Computed values

Compound  Space group  Theory  Remark  ε(0)
CdIn2PbO6  R3  r2SCAN meta-GGA  doubtful  13.6